formula  case  theory  remark  trap energy E_T − E_V for the 0/-1 transition, with respect to the Si0.75Ge0.25 valence band [eV]
Si dangling bond (backed by three Si) with added S near the interface of SiO2 on Si0.75Ge0.25(001) strained to Si  Si0.75Ge0.25 side of interface 2, d = 0.8 Å  HISS  one site in one model; one charge is only metastable; a lower structure may be missing; the passivant also bonds to other atoms; the defect moves or rebonds away from this site; a nearby site is lower; its depth differs with its charge; the same calculation in HSE06 missed its lab check  1.59